MoP [P6̄m2, #187], V_P–Cl complex, chlorine with 6 Mo and 2 P in its coordination shell | r2SCAN+rVV10 on rescaled r2SCAN geometries (remark: not checked against measurements) | binding energy of interstitial Cl to the vacancy (positive if they attract, without zero-point energy) 6.70 eV | binding energy of interstitial Cl to the vacancy (positive if they attract, with zero-point energy from r2SCAN) 6.73 eV